Computed values

compound  space group  case  theory  result
CsGdO2  P63/mmc  +1.5% biaxial strain in the (0001) plane  DFT-HSE06  maximum atom-resolved spin moment 6.845 μB
tetragonal PdTi5  No. 123  +1.6% uniaxial strain along [001], other dimensions held  LAK  near-Fermi-level density of states (DOS, window half-width ≈ 0.2 eV) 1.031 states/eV per atom